Calculated properties

At the r2SCAN+rVV10 level, monoclinic Y$_3$SnSe$_2$ (space group C2/c, No. 15) shows a density of states at the Fermi level with spin-orbit coupling of 0.27 per eV per atom. According to DFT-r2SCAN, tetragonal Hf$_2$VPd$_9$ (space group P4/mmm, No. 123) has a Pd–Pd nearest-neighbor distance of 2.77 Å, a nearest-neighbour V–Pd distance of 2.77 Å and a nearest-neighbour Hf–Pd distance of 2.78 Å. According to r2SCAN+rVV10, tetragonal CaY$_4$Te$_5$ (space group I4/m, No. 87) has a nearest-neighbour Y–Te distance of 3.07 Å and a nearest-neighbour Ca–Te distance of 3.08 Å. At the DFT-HSE06 level, monoclinic LaCe$_3$Th$_2$P$_6$ (space group C2/m, No. 12) shows a calculated band-gap energy of 0.00 eV. According to r2SCAN shifted to the HSE06 gap, orthorhombic Ag$_2$GeS$_3$ (space group Cmc2$_1$, No. 36) has a calculated blueshift of the absorption onset from the bandgap of 0.19 eV, a direct absorption edge (α = 10 μm⁻¹) of 2.47 eV, a direct optical absorption coefficient α at λ = 589 nm of 4.9 per μm and an ideal solar cell efficiency for a 0.5 μm thick absorber with direct absorption only of 23.0 %. According to DFT-r2SCAN, hexagonal AcNiZn (space group P$\bar{6}$m2, No. 187) has a reflectivity at 450 nm of 67 %, a reflectivity at 550 nm of 62 %, a reflectivity at 633 nm of 66 % and a reflectivity at 650 nm of 66 %. According to DFT-r2SCAN, hexagonal Ti$_6$VSb$_2$ (space group P$\bar{6}$2m, No. 189) has a magnetic moment per atom of 0.00 μB/atom. At the r2SCAN+rVV10 level, monoclinic RbKGeTeSe$_2$ (space group C2/m, No. 12) shows a formation energy of -0.89 eV per atom. At the r2SCAN+U level, LiCo(SO4)F (space group P-1) shows a Co 3d orbital occupancy per atom of 7.2, a DOS-weighted average of E − E$_{VBM}$ over occupied Co 3d states of -2.28 eV, a S 3p orbital occupancy per atom of 1.2, a DOS-weighted average of E − E$_{VBM}$ over occupied S 3p states of -7.12 eV, an O 2p orbital occupancy per atom of 5.0 and a DOS-weighted average of E − E$_{VBM}$ over occupied O 2p states of -3.85 eV. At the DFT-r2SCAN level, monoclinic Sc$_2$Rh$_3$O$_8$ (space group C2/m, No. 12) shows a volume per atom of 11.4 Å³ per atom. According to DFT-r2SCAN, Y2Pt3GaAl4 (space group P-4m2) has a PDOS(E$_F$) of yttrium 4d orbitals per eV per atom of Y of 0.97, a PDOS(E$_F$) of platinum 5d orbitals per eV per atom of Pt of 0.27, a PDOS(E$_F$) of gallium 4s orbitals per eV per atom of Ga of 0.045, a PDOS(E$_F$) of gallium 4p orbitals per eV per atom of Ga of 0.26 and a PDOS(E$_F$) of aluminum 3p orbitals per eV per atom of Al of 0.50. At the DFT-r2SCAN level, rhombohedral Y$_3$Rh$_8$Pt (space group R$\bar{3}$m, No. 166) shows a density of states at the Fermi level with spin-orbit coupling of 0.78 per eV per atom and a cohesive energy with SOC of 5.62 eV per atom.